## ZrSi2 (zirconium disilicide) [Cmcm, #63], 0.2 at.% Si-rich
r2SCAN + transition-state theory with r2SCAN vibrations results
remark: this method missed its lab check on diffusion in compounds; a lower path may exist
activation energy for net-transport (non-tracer) diffusion of whole formula units along the c axis at 300 °C: 4.15 eV
log10[Df.u. (cm² s⁻¹)] for net mass transport, not tracer diffusion, at 100 °C, ∥ c: -56.1
log10[Df.u. (cm² s⁻¹)] for net mass transport, not tracer diffusion, at 300 °C, ∥ c: -36.6
log10[Df.u. (cm² s⁻¹)] for net mass transport, not tracer diffusion, at 400 °C, ∥ c: -31.2
pre-exponential factor of the net-transport (non-tracer) diffusion coefficient of whole formula units along the c axis: 0.8 cm²/s
c-axis activation volume for net diffusive transport of whole formula units (not tracer diffusion): 1.14 atomic volumes

## monoclinic ZrO2 [P21/c], interstitial Zr, charge -1, spin 1/2, about C1 symmetry, nucleus: Zr with 7 O at 2.04 to 2.29 Å, 3.37 Å from the atom with the most spin
PBEsol on HSE06 geometries results
remark: hardly checked against measurements for such a metal; much of the isotropic part may be the PAW potential's error; the isotropic part is numerically unsure by about 3 MHz; the orbital term is left out, and may be large; the isotropic part lacks core polarization
⁹¹Zr Fermi contact term A_iso: -13.4 MHz

## polar orthorhombic (Pca21) HfO2 with Y on 3.12% of the cation sites and Ta on 3.12% of the cation sites, no applied stress, one quasirandom Hf30YTaO64 supercell, single-domain homogeneous reversal, Pbcm-mediated, O crossing from one side of the cation planes to the other
r2SCAN+rVV10 results
remark: this method missed its lab check; real films switch at far lower fields
intrinsic Ec from the steepest slope of the path (forward): 18.4 MV/cm
intrinsic coercive field from the maximum slope of the switching path, backward: 19.0 MV/cm

## tetragonal (P42/nmc) phase of ZrO2 doped with Ba on 9.38% of cation sites, with 4.69% of the O sites vacant for charge compensation, fully relaxed Zr29Ba3O61 supercell, one special quasi-random structure
r2SCAN+rVV10 results
remark: not checked against measurements; the tetragonal cell is distorted, and is tetragonal only on average
one third of the trace of the optical dielectric tensor: 4.95

## CH3C(CH)NCCHN/CoAl(110) with mixed Al/Co termination
rev-vdW-DF2 results
adsorbate net charge from Bader charge analysis: -2.79 e
ΔΦ_ads at an area of 0.91 nm² per adsorbate: -0.77 eV
highest unscaled harmonic adsorbate frequency ω_max: 3033 cm⁻¹

## O-covered TiN(111) (1 ML O in the sites the next N layer would occupy), 1/3 of the O carrying H, reaction O-H* + RuCp2 → O-Ru(C5H5)* + CpH (RuCp2 = bis(cyclopentadienyl)ruthenium), 0.93 nm² of surface per supercell
rev-vdW-DF2//r2SCAN+rVV10 results
remark: not checked against measurements
reaction energy before product desorption, relative to the separated reactants: 1.12 eV
ΔE, separated reactants → separated products: 1.06 eV
energy cost of desorbing the volatile by-product: -0.06 eV

## wurtzite Zn0.67Mg0.33O with Sc on 4.17% of the cation sites and compensating vacancies on 2.08% of the cation sites, stress-free, one quasi-random Zn29Mg16Sc2O48 cell
r2SCAN+rVV10 results
remark: not checked against measurements
unit-cell dimension a: 3.270 Å
c-axis lattice constant: 5.072 Å

## anosovite-type tantalum(V) nitride, point defect Y_Ta, substitutional on Wyckoff letter c (multiplicity 4), nitrogen coordination number 6, mean neighbour distance 2.08 Å
r²SCAN results
remark: this charge state isn't settled
local magnetic moment on the Y atom in charge state +3, within its PAW sphere: 0.07 μB
local magnetic moment on the Y atom in charge state +1, within its PAW sphere: 0.00 μB